## aqueous oxidation of the Si-Si bond of SiH2(SiH3)-SiH3 (a cluster model of silicon) by H2O2 with F⁻, +3 explicit H2O, [preassociated etchant] = 1 M, stepwise oxidation
LC-ωPBE-D3(BJ)/SMD//B3LYP-D4 results
remark: this method missed its lab check
Gibbs free energy barrier at 25 °C (largest rise from the reactants or any preceding minimum): 129.8 kJ/mol
log10 of the reaction rate per bond in 1/s from the Eyring equation at 25 °C with the preassociated etchant complex at 1 M: -10.0

## aqueous reaction between the OH⁻ anion and Si(OH)3-Cl that breaks the Si–Cl bond, direct mechanism with no adduct intermediate, 3 additional explicit waters, etchant concentration 1 mol/L
ωB97M-V/SMD//B3LYP-D4 results
remark: this method missed its lab check
Gibbs free energy barrier at 25 °C (largest rise from the reactants or any preceding minimum): 36.3 kJ/mol
log10 of the per-bond transition state theory rate in s⁻¹ at 25 °C in 1 M etchant: 6.4

## HF attack on Si(OH)2F-CH2SiH3 (a cluster representing SiC or SiCO) in water leading to Si–C cleavage, extra explicit H2O: 3, etchant: 1 M, path: second alternative to the lowest found, mechanism: associative
ωB97M-V/C-PCM//B3LYP-D4 results
remark: this method missed its lab check
Gibbs free energy barrier at 25 °C (largest rise from the reactants or any preceding minimum): 157.7 kJ/mol

## H2O2-mediated oxidation of the silicon model compound Si(SiH3)(OH)2–H at the Si–H bond in aqueous solution, alternative path (not the lowest found) via multi-step oxidation, 3 extra explicit waters, 1 M etchant
ωB97M-V/SMD//B3LYP-D4 results
remark: this method missed its lab check; probably too high, as this functional overestimates saddles with a long O-O bond
Gibbs free energy barrier at 25 °C (largest rise from the reactants or any preceding minimum): 126.3 kJ/mol

## Ge–Si oxidation by HO2⁻(aq) in SiGe modeled as the Ge(SiH3)F2-SiH3 cluster, stepwise oxidative pathway, 1 M etchant, 3 added explicit waters
LC-ωPBE-D3(BJ)/SMD//B3LYP-D4 results
remark: this method missed its lab check; ωB97M-V's barriers for Ge and SiGe are far above those from measured etch rates
Gibbs free energy barrier at 25 °C (largest rise from the reactants or any preceding minimum, including off-path minima): 78.9 kJ/mol
log10 of the per-bond transition state theory rate in s⁻¹ at 25 °C in 1 M etchant: -1.0

## Si–Si bond scission by HF2⁻ in water for the silicon model cluster Si(OH)3–SiH3, no further explicit waters, etchant at 1 mol/L, associative path
ωB97M-V/C-PCM//B3LYP-D4 results
remark: this method missed its lab check; B3LYP-D4 and ωB97M-V disagree, so the saddle may be misplaced; with so few waters the separated reactants lie too high, so the etchant seems too reactive
Gibbs free energy barrier at 25 °C (largest rise from the reactants or any preceding minimum): 37.6 kJ/mol
log10 of the per-bond transition state theory rate in s⁻¹ at 25 °C in 1 M etchant: 6.2

## aqueous-phase reaction between OH⁻ and SiH(OH)2–OSiH3 (hydrogen silsesquioxane cluster model) that breaks the Si–O bond, explicit solvation by 3 further H2O, 1 mol dm⁻³ etchant, by an associative mechanism
LC-ωPBE-D3(BJ)/SMD//B3LYP-D4 results
remark: this method missed its lab check
Gibbs free energy barrier at 25 °C (largest rise from the reactants or any preceding minimum): 54.3 kJ/mol
log10 of the per-bond transition state theory rate in s⁻¹ at 25 °C in 1 M etchant: 3.3

## the aqueous cleavage of the Si-O bond of Si(OH)2-O in the ring Si(OH)2O(SiH2O)2 (a cluster model of strained SiO2) by HF, 3 further explicit waters, etchant at 1 mol/L, associative path
LC-ωPBE-D3(BJ)/SMD//B3LYP-D4 results
remark: this method missed its lab check
Gibbs free energy barrier at 25 °C (largest rise from the reactants or any preceding minimum): 52.7 kJ/mol
log10 of the per-bond transition state theory rate in s⁻¹ at 25 °C in 1 M etchant: 3.6

## B(OH)2-OSi(OH)3 + NH3 reaction in water (B–O cleavage, borosilicate glass cluster model), explicit solvation by 3 further H2O, 1 mol dm⁻³ etchant, by an associative mechanism
ωB97M-V/SMD//B3LYP-D4 results
remark: this method missed its lab check
Gibbs free energy barrier at 25 °C (largest rise from the reactants or any preceding minimum): 97.3 kJ/mol
log10 of the per-bond transition state theory rate in s⁻¹ at 25 °C in 1 M etchant: -4.2
per-bond log_10(k_TST/L mol⁻¹ s⁻¹) at 25 °C in the dilute limit: -4.2

## ethylenediamine-mediated aqueous Si–N bond hydrolysis in the Si(OH)3-NH2 cluster model of SiN_x, explicit solvation by 3 further H2O, 1 mol dm⁻³ etchant, by an associative mechanism
ωB97M-V/C-PCM//B3LYP-D4 results
remark: this method missed its lab check; ωB97M-V's Si-N barriers are far below those from measured etch rates
Gibbs free energy barrier at 25 °C (largest rise from the reactants or any preceding minimum): 42.3 kJ/mol
log10 of the per-bond transition state theory rate in s⁻¹ at 25 °C in 1 M etchant: 5.4

## etch reaction of Si(SiH3)2(OH)-SiH3 with NH4⁺/F⁻ (silicon cluster model, Si-Si bond breaking, aqueous), microsolvated by 3 additional H2O, c(preassociated etchant) = 1 mol/L, associative path
ωB97M-V/SMD//B3LYP-D4 results
remark: this method missed its lab check
Gibbs free energy barrier at 25 °C (largest rise from the reactants or any preceding minimum): 63.7 kJ/mol
log10 of the reaction rate per bond in 1/s from the Eyring equation at 25 °C with the preassociated etchant complex at 1 M: 1.6

## aqueous-phase reaction of OH⁻ with the hydrogen-terminated Si10 cage that cleaves the Si(OH)F-Si bond at an edge site representing the (100) surface, explicit solvation by 3 further H2O, 1 mol dm⁻³ etchant, by an associative mechanism
LC-ωPBE-D3(BJ)/SMD//B3LYP-D4 results
remark: this method missed its lab check
Gibbs free energy barrier at 25 °C (largest rise from the reactants or any preceding minimum): 61.6 kJ/mol
log10 of the per-bond transition state theory rate in s⁻¹ at 25 °C in 1 M etchant: 2.0